First-principles data

monoclinic YAl7N8 [Cm, #8], substitutional magnesium on the yttrium site / r2SCAN with HSE06 band edges (remark: further charges may be stable; Its formation energy is below zero at every Fermi level, so either the crystal takes up this defect in bulk, or a competing phase that would limit it isn't listed) / PL FWHM (300 K, electron capture, initial charge 0): 0.56 eV
β-magnesium sulphate, substitutional carbon on the oxygen site, site 8d at 0.12 0.07 0.34, in the growth that favours it most / r2SCAN with HSE06 band edges / energy of formation for net charge +2 with the electron chemical potential at the VBM: -0.26 eV / energy of formation for net charge +1 with the electron chemical potential at the VBM: 2.25 eV / energy of formation for net charge 0 with the electron chemical potential at the VBM: 5.73 eV / energy of formation for net charge -1 with the electron chemical potential at the VBM: 9.95 eV / energy of formation for net charge -2 with the electron chemical potential at the VBM: 15.40 eV